Calculated properties

Q: What does r²SCAN+rVV10 with HSE06 band edges give for ZrB₁₂(110) on top of Ca₂Ga₂O₅(010) (remark: this method failed a lab check: a barrier's change between two metals on one substrate)?
A: The Schottky barrier to the conduction band is 0.46 eV and the Schottky barrier to the valence band is 3.54 eV.

Q: What does r²SCAN with hybrid band edges give for a-Nb₀.₆Ga₀.₄O₂.₁/4H-SiC (remark: a learned potential made the glass; this method failed a lab check: barrier for electrons)?
A: The conduction band offset Ec(Nb₀.₆Ga₀.₄O₂.₁) − Ec(4H-SiC) is -0.215 eV.

Task: estimate the r²SCAN+rVV10 with HSE06 band edges result for TiGe₂(010) on top of rhombohedral Ga₂O₃(0001) (remark: this method failed a lab check: a barrier's change between two metals on one substrate).
Answer: Schottky barrier to the conduction band 0.99 eV and Schottky barrier to the valence band 3.65 eV

Task: estimate the r²SCAN with HSE06 band edges result for WC on diamond(001) (remark: this method failed its lab check).
Answer: Schottky barrier to the conduction band 3.48 eV and Schottky barrier to the valence band 1.82 eV

Task: estimate the r²SCAN with HSE06 band edges result for GaAs(110) covered by LaIr₅ (remark: this method failed its lab check).
Answer: Schottky barrier to the conduction band 0.56 eV and Schottky barrier to the valence band 0.67 eV

Task: estimate the r²SCAN+rVV10 with HSE06 band edges result for Pb(111) on top of YOF(0001) (remark: this method failed a lab check: a barrier's change between two metals on one substrate).
Answer: Schottky barrier to the conduction band 2.80 eV and Schottky barrier to the valence band 3.86 eV

Task: estimate the r²SCAN+rVV10 with HSE06 band edges result for I41/amd YSi2(001) on Pnma SrHfO3(010) (remark: this method failed a lab check: a barrier's change between two metals on one substrate).
Answer: Schottky barrier to the conduction band 2.15 eV and Schottky barrier to the valence band 3.59 eV

Task: estimate the r²SCAN with HSE06 band edges result for Ni2Si on Si(111), with segregated O (remark: this method failed its lab check).
Answer: Schottky barrier to the conduction band 0.33 eV and Schottky barrier to the valence band 0.79 eV

Task: estimate the r²SCAN with HSE06 band edges result for GaN(0001) covered by Lu₅Si₃ (remark: this method failed its lab check).
Answer: Schottky barrier to the conduction band 0.44 eV and Schottky barrier to the valence band 2.71 eV

Q: What does r²SCAN+rVV10 with HSE06 band edges give for Ni₃P(100) on top of Li₃TaO₄(001) (remark: this method failed a lab check: a barrier's change between two metals on one substrate)?
A: The Schottky barrier to the conduction band is 2.38 eV and the Schottky barrier to the valence band is 3.78 eV.

Task: estimate the r²SCAN+rVV10 with HSE06 band edges result for the Pb(110)–single-layer α-In₂Se₃ (tetrahedral In down) interface (remark: this method failed a lab check: a barrier's change between two contacts, against spectra).
Answer: Schottky barrier to the conduction band 0.17 eV and Schottky barrier to the valence band 1.367 eV

Task: estimate the r²SCAN with HSE06 band edges result for CdTe(001) covered by LaSi₂ (remark: this method failed a lab check: a barrier's change between two contacts on one III–V crystal; this method failed a lab check: a barrier's change between two nitrides or other such compounds on Si or Ge).
Answer: Schottky barrier to the conduction band 0.00 eV and Schottky barrier to the valence band 1.24 eV

Task: estimate the r²SCAN+rVV10 with HSE06 band edges result for P63mc Ru7B3(10-10) on Pnma GeSe(100) (remark: this method failed a lab check: a barrier's change between two metals on one substrate).
Answer: Schottky barrier to the conduction band 0.44 eV and Schottky barrier to the valence band 0.90 eV

Task: estimate the r²SCAN+rVV10 with HSE06 band edges result for W(110) on a bixbyite-structured In₂O₃(110) substrate (remark: the interface didn't stay intact).
Answer: Schottky barrier to the conduction band -0.39 eV

Q: What does r²SCAN with HSE06 band edges give for Be on GaSb(001) (remark: this method failed a lab check: a barrier's change between two contacts on one III–V crystal; this method failed a lab check: a barrier's change between two nitrides or other such compounds on Si or Ge)?
A: The Schottky barrier to the conduction band is 0.33 eV and the Schottky barrier to the valence band is 0.21 eV.

Task: estimate the r²SCAN with HSE06 band edges result for CoZn13 on diamond(001) (remark: this method failed its lab check).
Answer: Schottky barrier to the conduction band 4.79 eV and Schottky barrier to the valence band 0.50 eV

Q: What does r²SCAN+rVV10 with HSE06 band edges give for the NiSi₂(111)–single-layer PdS₂ interface (remark: the sheet didn't stay whole; this method failed a lab check: a barrier's change between two contacts, against spectra)?
A: The Schottky barrier to the conduction band is 0.805 eV and the Schottky barrier to the valence band is 1.432 eV.

Q: What does r²SCAN+rVV10 with HSE06 band edges give for Al(100) on top of orthorhombic BaTiO₃(100) (remark: this method failed a lab check: a barrier's change between two metals on one substrate)?
A: The Schottky barrier to the conduction band is 0.33 eV and the Schottky barrier to the valence band is 3.18 eV.

Q: What does r²SCAN+rVV10 with HSE06 band edges give for Fd-3m ZrW2(110) on Cmce BaB2Se6(001) (remark: this method failed a lab check: a barrier's change between two metals on one substrate)?
A: The Schottky barrier to the conduction band is 0.30 eV and the Schottky barrier to the valence band is 2.29 eV.

Q: What does r2SCAN give for C in place of Ge at the interface of NiGe(010) on Ge(001) (1.55×10¹⁴ per cm²) (remark: the Fermi level reaches a band edge; an idealized interface; this method failed its lab check)?
A: The electron SBH is 0.35 eV and the SBH for holes is 0.01 eV.

Task: estimate the r²SCAN with HSE06 band edges result for AlN(101̄0) covered by Cr₃Ga (remark: this method failed its lab check).
Answer: Schottky barrier to the conduction band 2.75 eV and Schottky barrier to the valence band 2.85 eV

Q: What does r²SCAN with HSE06 band edges give for WNi4 on AlP(001) (remark: this method failed its lab check)?
A: The Schottky barrier to the conduction band is 0.66 eV and the Schottky barrier to the valence band is 1.59 eV.

Task: estimate the r²SCAN+rVV10 with HSE06 band edges result for the Ru(0001)–single-layer arsenene interface (remark: this method failed a lab check: a barrier's change between two contacts, against spectra).
Answer: Schottky barrier to the conduction band 0.838 eV and Schottky barrier to the valence band 1.267 eV

Task: estimate the r²SCAN with HSE06 band edges result for Si(100) covered by CaSi, with segregated Se (remark: this method failed its lab check).
Answer: Schottky barrier to the conduction band 0.66 eV and Schottky barrier to the valence band 0.46 eV